First-principles data

| formula | system | method | remark | average C–O bond length over 3 bonds to the defect C [Å] |
|---|---|---|---|---|
| corundum (aluminum(III) oxide) | C_Al–V_Al center, net charge +2, near-C3 geometry, strictly C1 | RPBE at r²SCAN's lattice | the ground state's spin is unsure | 1.296 |